r2SCAN meta-GGA run on Br3 Cl1 F2 Rb2 (R3m) finished: E_form = -1.46 eV/atom
r2SCAN meta-GGA run on Mg3NiAl3Si2 (P-62m) finished: E_form = -0.23 eV/atom
r2SCAN meta-GGA run on As3 Na1 Sn2 (P3̄m1) finished: E_form = -0.16 eV/atom
r2SCAN+rVV10 run on Ba1 Se2 Tl1 (I4̄2m) finished: E_form = -1.36 eV/atom
r2SCAN meta-GGA run on Cs1 O4 Tl1 W1 (C2/m) finished: E_form = -2.06 eV/atom
r2SCAN+rVV10 run on Al1 B2 Be1 (Cmcm) finished: E_form = 0.00 eV/atom
r2SCAN meta-GGA run on Ca2 O6 Ti1 Zr1 (R3) finished: E_form = -3.49 eV/atom
r2SCAN meta-GGA run on N1 Na1 Sn1 (P6₃mc) finished: E_form = -0.18 eV/atom